Calculated properties

We ran r²SCAN+rVV10 on Ru substituting for Mo (site 2 of 2) in beta′-MoO3 (space group P21/c) (1 in 8) (remark: doubtful: it includes the strain energy of another functional's geometry) and found that its substitutional energy is 5.7 eV.
We ran DFT-PBEsol on La2O6ScTi (010) (space group P21/c, #14) (5.7 Å thin film) and found that its ionization potential is 2.7 eV.
When Ga2IrLaPd (space group P4/nmm, #129) is calculated with DFT-PBEsol (remark: without LO-TO splitting), the top zone-centre optical mode is 230 cm-1.
When a neutral titanium monovacancy in Al4Ti2Y (space group I4/mmm, #139) (cell size N_atoms = 28) is calculated with MGGAC, the N(E) within ~0.4 eV of EF is 0.764 states/eV per atom.
When CsLiTeCl6 (space group P312) is calculated with SevenNet-0 (machine-learned potential), the lowest ω_opt(Γ) (< 0 if imaginary) is 34.66 cm-1.
We ran DFT-PBEsol on aluminum substituting for magnesium (4-fold site) in MgO4V2 (space group R3m, #160) (site fraction 1/4) and found that its N(E) within ~0.4 eV of EF is 0.510 states/eV per atom, its degree of spin polarisation around EF is 70.21 %, its total magnetization of the cell is 16.91 μB and its maximum atom-resolved spin moment is 1.738 μB.
We ran DFT-PBEsol on the (110) surface of chalcopyrite AgInSe2 (space group I-42d) (4.3 Å film) and found that its surface energy σ is 0.3 J/m2.
We ran DFT-PBEsol on a neutral Ru vacancy (site 2 of 3) in Y2Ru3CoSi4 (space group P-4m2) (30-atom cell, from the pure elements) and found that its ΔEf is 2.4 eV.
We ran DFT (LDA) on CoPdNi4 (space group C2/m) and found that its net spin moment is 0.8 μB/atom.
We ran HISS on L12 Ni3Pt (311) (5.4 Å thin film) and found that its N(E) within ~0.2 eV of EF is 0.181 states/eV per atom, its degree of spin polarisation around EF is 19.50 % and its maximum atom-resolved spin moment is 1.354 μB.
We ran DFT (r2SCAN) on HfMoO4 (110) (space group I41/amd, #141) (5.3 Å thin film) and found that its EA is 3.0 eV.
When a film, in (10-10) orientation, of Ga3Pt2Sc3 (thickness ≈ 12 Å, indices referred to the ordered cell, Ir substituted for the outermost Pt) is calculated with hybrid DFT (HSE06), the N(E) within ~0.2 eV of EF is 0.431 states/eV per atom.